DFT results

1. tetragonal La2PS(100) slab in P4/mmm, outermost layer half a layer of LaP, subsurface LaS: r2SCAN+rVV10 surface energy per unit area 1.20 J/m^2
2. Ni7PdSi8 in P-1, (-111) surface, ending in NiPdSi2 over 2 Ni: r2SCAN meta-GGA surface energy per unit area 1.65 J/m^2
3. orthorhombic NiIrO4(100) slab in Cmmm, outermost layer O, subsurface NiIrO2: r2SCAN meta-GGA surface energy per unit area 1.53 J/m^2
4. Ba2La2ZnW2O12 in R-3, (10-17) surface, ending in O over O, O and O: r2SCAN meta-GGA surface energy per unit area 0.82 J/m^2
5. NiAs-type NiBi(0001) slab, outermost layer half a layer of Ni, subsurface Bi: r2SCAN meta-GGA surface energy per unit area 1.07 J/m^2
6. orthorhombic Sr3CaGe2(011) slab in Ibam, outermost layer Ge, subsurface Sr: r2SCAN meta-GGA surface energy per unit area 0.65 J/m^2
7. CrB-type YGe(010) slab, outermost layer Y, subsurface Ge: r2SCAN meta-GGA surface energy per unit area 1.02 J/m^2
8. monoclinic Ca2LuRuO6(10-1) slab in P2_1/c, outermost layer O, subsurface O, O and Ca: r2SCAN meta-GGA surface energy per unit area 1.43 J/m^2
9. rhombohedral Ba2ZnTeO6(01-12) slab in R-3m, outermost layer Ba, subsurface O: r2SCAN meta-GGA surface energy per unit area 0.83 J/m^2
10. orthorhombic LiCa2InGe2(101) slab in Pnma, outermost layer Li, subsurface LiGe: r2SCAN meta-GGA surface energy per unit area 0.99 J/m^2
11. Ag3PO4 in C2/c, (11-1) surface, ending in half a plane of Ag over O: r2SCAN meta-GGA surface energy per unit area 0.45 J/m^2
12. tetragonal SrRu2P2(101) slab in I4/mmm, outermost layer P, subsurface Ru: r2SCAN meta-GGA surface energy per unit area 1.56 J/m^2
13. LaSb3O9 in Cmcm, (001) surface, ending in half a plane of LaO over O: r2SCAN meta-GGA surface energy per unit area 1.31 J/m^2
14. orthorhombic EuGe2(111) slab in Cmmm, outermost layer Ge, subsurface Eu: r2SCAN meta-GGA surface energy per unit area 0.55 J/m^2
15. MgNi2O3 in Immm, (101) surface, ending in NiO over MgO: r2SCAN+U surface energy per unit area 1.83 J/m^2
16. orthorhombic Co2Si(001) slab in Pnma, outermost layer Co, subsurface Si: r2SCAN meta-GGA surface energy per unit area 2.21 J/m^2